crystal; system; functional; remark; result
aqueous [Y(C6H4O2)2(H2O)4]⁻; "square antiprismatic, singlet, ligand bound by 4 phenolic O; ligand, in any protonation state: catecholate"; B3LYP-D4/C-PCM with no outer waters; -; "shortest bond length from Y to the ligand's phenolic O 2.262 Å; longest bond length from Y to the ligand's phenolic O 2.331 Å; shortest bond length from Y to water 2.469 Å; longest bond length from Y to water 2.565 Å"
reaction Ni(CH2CHCH2)(Cp)* → Ni(CH2CHCH2)* + (Cp)* on Ni/Si-terminated NiSi(111) precovered with 4.3 I per nm²; surface cell area 1.16 nm²; harmonic transition-state theory on RPBE//rev-vdW-DF2; "the layer rearranges into a higher form than its reference, and a lower one may exist; DFT didn't follow the whole path; may be too fast, as any rise to the separated fragments isn't counted; the reactant is unbound in this method, so this means little"; "log10 of the forward rate constant in s⁻¹ (200 °C) 2.4; log10 of the forward rate constant in s⁻¹ (300 °C) 4.3; log10 of the forward rate constant in s⁻¹ (400 °C) 5.6"